1. AgAs2NaS4 (#1): r²SCAN E_f -0.41 eV atom⁻¹